crystal	symmetry	method	remark	result	expt.
BaTlF5	Pbcm, #57	G0W0 with the Bethe-Salpeter equation (from r2SCAN)	-	computed optical energy gap from BSE on top of G0W0 5.05 eV; lowest direct exciton energy (G0W0+BSE) 5.11 eV; computed exciton binding energy included in the optical gap 1.24 eV	-
Ge3SiO8	Cmmm, #65	G0W0 with the Bethe-Salpeter equation (from r2SCAN)	-	computed optical energy gap from BSE on top of G0W0 5.02 eV; lowest direct exciton energy (G0W0+BSE) 5.02 eV; computed exciton binding energy included in the optical gap 0.26 eV	-
MoBaO3F2	P-1, #2	G0W0 with the Bethe-Salpeter equation (from r2SCAN)	estimated for the indirect exciton, with the direct one at 3.98 eV	computed optical energy gap from BSE on top of G0W0 3.88 eV	-
Be15Al4O21	P31m	G0W0 with the Bethe-Salpeter equation (from r2SCAN)	-	computed optical energy gap from BSE on top of G0W0 9.86 eV; computed exciton binding energy included in the optical gap 0.75 eV	-
ScGaAl2O6	Pna21	G0W0 with the Bethe-Salpeter equation (from r2SCAN)	-	computed optical energy gap from BSE on top of G0W0 6.23 eV; lowest direct exciton energy (G0W0+BSE) 6.23 eV; computed exciton binding energy included in the optical gap 0.77 eV	-
Be5Zn7Si6O24	P1, #1	G0W0 with the Bethe-Salpeter equation (from r2SCAN)	-	computed optical energy gap from BSE on top of G0W0 6.31 eV; lowest direct exciton energy (G0W0+BSE) 6.31 eV; computed exciton binding energy included in the optical gap 0.69 eV	-
α-niobium dioxide	-	G0W0 with the Bethe-Salpeter equation (from r2SCAN)	estimated for the indirect exciton, with the direct one at 1.13 eV	computed optical energy gap from BSE on top of G0W0 0.99 eV	band gap 0.88 eV
C12H8N4S2	P21/c, #14	G0W0 with the Bethe-Salpeter equation (from r2SCAN)	estimated for the indirect exciton, with the direct one at 1.52 eV	computed optical energy gap from BSE on top of G0W0 1.34 eV	-
MoScO4F	P4/nmm, #129	G0W0 with the Bethe-Salpeter equation (from r2SCAN)	-	computed optical energy gap from BSE on top of G0W0 4.60 eV; lowest direct exciton energy (G0W0+BSE) 4.60 eV; computed exciton binding energy included in the optical gap 1.22 eV	-
C13H7N3Se	P21	G0W0 with the Bethe-Salpeter equation (from r2SCAN)	-	computed optical energy gap from BSE on top of G0W0 1.36 eV; lowest direct exciton energy (G0W0+BSE) 1.36 eV; computed exciton binding energy included in the optical gap 0.80 eV	-
BeMg4Si5F30	R-3, #148	G0W0 with the Bethe-Salpeter equation (from r2SCAN)	-	computed optical energy gap from BSE on top of G0W0 12.12 eV; computed exciton binding energy included in the optical gap 1.52 eV	-
BeB2O4	Pna21, #33	G0W0 with the Bethe-Salpeter equation (from r2SCAN)	-	computed optical energy gap from BSE on top of G0W0 10.58 eV; lowest direct exciton energy (G0W0+BSE) 10.67 eV; computed exciton binding energy included in the optical gap 1.01 eV	-